HfLaNaO6Sn [I-4]
functional: SCAN
remark: doubtful: it includes the strain energy of another functional's geometry
mixing enthalpy with respect to I-42m NaLaHf2O6 and I-42m NaLaSn2O6: -10.03 meV per atom